{"formula": "clean TiN(100)", "case": "tricarbonyl(trimethylenemethane)ruthenium adsorbed on a full inhibitor layer of trimethoxy(phenyl)silane (bound by SiPh(OMe)3 → SiC8H11O2* + CH3O*; 1.1 per nm²), supercell area of 1.78 nm²", "xc": "r2SCAN+rVV10", "remark": "not checked against measurements; the adsorbed precursor has a lower state, perhaps behind a barrier", "E_ads of the molecule (negative = bound) [eV]": -0.87}
{"formula": "clean (111) facet of Cu", "case": "reaction HfCp2Me2 → Hf(C5H5)2Me* + Me* (HfCp2Me2 = bis(cyclopentadienyl)dimethylhafnium) at a full inhibitor layer of acetic acid (bound by AcOH → C2H3O2* + ½ H2; 6.7 per nm²), less one molecule per cell,, 1.48 nm² periodic slab, gas held at 10 Pa", "xc": "transition-state theory on optB88-vdW//r2SCAN+rVV10", "remark": "not checked against measurements; an unconfirmed saddle; the inhibitors move aside, over an unknown barrier; with estimated vibrations", "log10(k/s⁻¹) from the adsorbed state at 250 °C": -3.2}
{"formula": "clean (110) facet of W", "case": "inhibitor layer of aniline (bound by aniline → C6H6N* + ½ H2), supercell area of 1.48 nm²", "xc": "RPBE//r2SCAN+rVV10", "remark": "r2SCAN+rVV10 missed its lab check on layers' densities and losses", "stepwise reaction energy per added molecule for a coverage increase from 0 to 0.7 molecules/nm² [eV]": -0.99}
{"formula": "clean (10-10) facet of Ru", "case": "reaction MoOCl4 → MoCl4* + O*, supercell area of 0.92 nm²", "xc": "RPBE//r2SCAN+rVV10", "remark": "not checked against measurements; its electronic state is in doubt; r2SCAN+rVV10's magnetism here may be an artefact", "ΔE_r for forming the adsorbed products from the non-interacting reactants, with the surface annealed [eV]": -3.85}
{"formula": "amorphous HfO2 with 6.7 OH/nm²", "case": "tetrakis(ethylmethylamido)hafnium adsorbed on a full inhibitor layer of acetic acid (bound by AcOH + OH* → C2H3O2* + H2O; 6.7 per nm²), supercell area of 1.19 nm²", "xc": "HSE06-D3(BJ)//r2SCAN+rVV10", "remark": "not checked against measurements; one patch of a glass that a learned potential made", "E_ads of the molecule (negative = bound) [eV]": -1.00}
{"formula": "product state of O-H* + CoCp(CO)2 → O-Co(CO)2* + CpH on a-SiO2 at 4.1 OH nm⁻²", "case": "reaction Co(CO)2* + H2 → CoH(CO)2* + H* (with that H on an atom that held the fragment), supercell area of 1.45 nm²", "xc": "optB88-vdW//r2SCAN+rVV10", "remark": "not checked against measurements; a higher saddle may lie on the way; a lower path may exist; one patch of a glass that a learned potential made; other bonds change too; the precursor's own reaction is doubtful; the slab has a lower form", "surface reaction barrier starting from the adsorbed state [eV]": 0.79, "apparent activation energy relative to the separated reactants [eV]": 0.73}